Computed values

An O atom (bonded to 3 In and 1 Zn; 3.13 Å from the defect) at an O vacancy (charge 0; the missing O was bonded to 2 In and 1 Zn; nearest metals In at 1.7 Å, In at 2.0 Å, Zn at 2.6 Å, Ga at 3.4 Å and Ga at 3.7 Å) in amorphous form of InGaZnO₄ was studied in r2SCAN (remark: not checked against measurements; a learned potential made the glass; with the core hole its sign may differ), where its initial-state ΔBE(O 1s) vs. the O mean in the defect-free film equals 0.43 eV and its defect-induced initial-state shift in the O 1s binding energy of the same atom equals 0.03 eV.